formula & space group & case & theory & remark & result \\
\hline
monoclinic VSn$_{4}$S$_{5}$Se$_{5}$ & No. 8 & Cl-for-S substitution (Cl$_{S}$) (site 5 of 5), 20% Cl-doped & PBE+D3(BJ) & doubtful: the moment doesn't fit the electron count, so bands are partly filled on this k-mesh & net spin moment of the cell 1.891 μB; largest spin moment on one atom 1.617 μB \\
tetragonal BaO$_{2}$ & No. 139 & - & PBE0@PBE & - & calculated widest gap near the Fermi level 4.745 eV; calculated gap between filled and empty levels 4.745 eV \\